Computed values

La2ZnTiO6 (P21/c) was studied in HSE06, where its heat of formation equals -3.1 eV per atom.
Within r2SCAN, Hf2TiN (P63/mmc) is found to have a crystal density of 10.76 g cm⁻³, an energy above the convex hull of competing phases of 146 meV/atom, a cohesive energy of 6.49 eV per atom and a DOS at the Fermi level of 0.83 per eV per atom.